Calculated properties

Compound, Method, Remark, Reaction enthalpy ΔHr (298 K) [kJ/mol]
exchange reaction ScBr3(g) + Al(N(CH3)2)3(g) → Sc(N(CH3)2)Br2(g) + Al(N(CH3)2)2Br(g), PBE0-D3(BJ)//ωB97X-D3(BJ), not checked against measurements, -7.4
gas-phase protolysis MoHCp(CO)3 + N2H4 → MoH(NH2NH)(CO)3 + CpH, r²SCAN-D4//ωB97X-D3(BJ), the same calculation in ωB97M-V missed its lab check on transition metals' reaction enthalpies, 132.9